Computed values

HfO2 (amorphous, OH coverage 6.7 nm⁻²), reaction O-ZrCl3* + H2O → O-ZrCl2(OH)* + HCl (co-reactant's ligand exchange; following O-H* + ZrCl4 → O-ZrCl3* + HCl; the grafted Zr is bonded to one O and one OH of the surface), simulation cell of area 1.19 nm²; r2SCAN+rVV10 (remark: one patch of a glass that a learned potential made; the saddle may be that of another motion; charges from the smooth valence density); atoms-in-molecules (Bader) charge on the reacting zirconium in the activated complex 2.55 e; atoms-in-molecules (Bader) charge on the reacting chlorine in the activated complex -0.32 e; atoms-in-molecules (Bader) charge on the reacting oxygen in the activated complex -1.33 e; atoms-in-molecules (Bader) charge on the reacting hydrogen in the activated complex 0.33 e
clean monoclinic ZrO2(001) surface, etch step CF4(g) → CF3 (on 1 O and 1 Zr) + F (on 2 Zr) (CF4 breaking its C-F bond), in-plane cell area of 1.07 nm²; r2SCAN+rVV10 (remark: the surface is metastable, as it has a lower form; charges from the smooth valence density); Bader charge QB (reacting Zr, TS) 2.67 e; Bader charge QB (reacting O, TS) -1.21 e; Bader charge QB (reacting C, TS) 2.44 e; Bader charge QB (reacting F, TS) -0.69 e